{"compound": "unpassivated Ru(0001) surface", "system": "reaction WF5* → WF4* + F* (further dissociation; following WF6 → WF5* + F*; the grafted W is bonded to three Ru of the surface), 1.01 nm² cell", "method": "r2SCAN+rVV10", "Bader atomic charge Q(Ru) of the reacting atom in the transition-state structure [e]": -0.26, "Bader atomic charge Q(W) of the reacting atom in the transition-state structure [e]": 2.41, "Bader atomic charge Q(F) of the reacting atom in the transition-state structure [e]": -0.66}